First-principles data

## tetragonal ordered ZrIn1.5Al1.5 in P-4m2, +1.5% uniaxial deformation along [001]
DFT-PBE results
calculated band gap E_g: 0.00 eV

## tetragonal TiZrPb2O6 in P4mm, (001) biaxial strain, ε_∥ = +1.6%, ε_⊥ = 0
DFT-PBE results
calculated minimum direct band gap: 1.963 eV